First-principles data

At the TASK level, orthorhombic GeIrSi (space group Pnma) shows a density of states within about 0.4 eV of the Fermi level of 0.325 states/eV per atom.
At the DFT (r2SCAN) level, orthorhombic zirconium titanium carbide ZrTi2C3 (space group Immm) shows an energy of formation of -0.98 eV/atom.